formula	space group	system	theory	remark	result
dititanium nitride (Ti2N)	P42/mnm	B interstitial migration	PBEsol on rescaled r²SCAN geometries	not checked against measurements	3D migration energy barrier Em without zero-point correction 2.82 eV; Em for 3D diffusion (incl. r2SCAN ZPE) 2.80 eV
near-interface V_Si at SiO2/4H-SiC(1-100)	-	1.1 Å into the 4H-SiC from interface 2, at a site bonded to 3 C + 1 O	TASK	one site in one model; a metastable level in HSE06; includes a wider rearrangement of the stack; its rebonding leaves an atom further out short of a bond; a broken-symmetry spin state; the same calculation in HSE06 missed its lab check	-1/-2 CTL referenced to the 4H-SiC VBM 1.89 eV
wurtzite gallium(III) nitride	-	pair made of the Be interstitial and a P atom occupying a N lattice site, charge +1, spin 1/2, about Cs symmetry, nucleus: Ga with 4 N at 1.93 to 1.97 Å, 3.88 Å from the atom with the most spin	PBEsol on HSE06 geometries	this charge is never the stable one; the isotropic part lacks core polarization	⁶⁹Ga isotropic hyperfine coupling 64.6 MHz; Ga-69 dipolar hyperfine constant A_dip (A∥ = A_iso + 2A_dip) 1.06 MHz
amorphous In-Ga-Zn oxide (In:Ga:Zn = 2:1:2)	-	O atom (bonded to 2 In and 1 Ga; 1.61 Å from the defect) at interstitial H (charge +1; as a hydroxyl; nearest metals In at 2.6 Å, Zn at 2.7 Å, In at 2.7 Å, Ga at 2.7 Å and In at 3.0 Å)	LAK on r²SCAN geometries	such values missed their lab check; a learned potential made the glass	¹⁷O NMR quadrupolar coupling parameter C_Q 3.46 MHz
bare W(110) slab	-	F atom (bonded to 3 W of the surface; one of 2 alike) of reacted ClF3 (split into Cl (on W) and 3 × F (on W)), coverage 0.88 per nm²	PBEsol ΔSCF on r²SCAN+rVV10 geometries	not checked against measurements; other products may be lower	ΔEB(F 1s) + Φ(adsorbate-free surface), relative to the average over 3 F bonded to Cl in gaseous ClF3 -3.39 eV
reaction Ir(MeCp)(cod)* + O* → Ir(MeCp)* + cyclo[CH(O)CH2CH2CHCHCH2CH2CH]* on Ir(100)	-	cod: 1,5-cyclooctadiene	harmonic transition-state theory on rev-vdW-DF2	this method missed its lab check on barriers; the path may rise further; only an estimate, as no saddle converged; further bonds break past the saddle	200 °C forward rate constant per site at unit coverages, log10(k/s⁻¹) -9.8; 300 °C forward rate constant per site at unit coverages, log10(k/s⁻¹) -5.6; 400 °C forward rate constant per site at unit coverages, log10(k/s⁻¹) -2.6; log10 of the reverse rate coefficient in s⁻¹ per surface site at 300 °C, for unit coverages of the reacting species -31.2
Ti(CH3)Cl(ads) → Ti(CH3)(ads) + Cl(ads) on Al-terminated Al3Ti(110), Al(CH3)-precovered at 5.7 nm⁻²	-	1.4 nm² cell	harmonic transition-state theory on rev-vdW-DF2	this method missed its lab check on clean surfaces' barriers; the layer has a lower arrangement that the search missed; the barrier may be too high, as the path starts above the reactants' lowest state; the layer rearranges into a higher form than its reference, and a lower one may exist; the search may have missed a lower arrangement of the layer	200 °C forward rate constant, log10(k/s⁻¹) 2.9; 300 °C forward rate constant, log10(k/s⁻¹) 4.6; 400 °C forward rate constant, log10(k/s⁻¹) 5.8
one substitutional Ta at a first-layer N site on TiN(100)	-	Ta relaxes off the site	BEEF-vdW on rescaled rev-vdW-DF2 geometries	the same calculation in rev-vdW-DF2 missed its lab check on pure metals	E_sub(Ta_N), references solid Ta and gaseous NH3 − 3/2 H2 5.53 eV; segregation energy relative to the equivalent site 4.3 Å below the surface (negative if this site is favored) -5.45 eV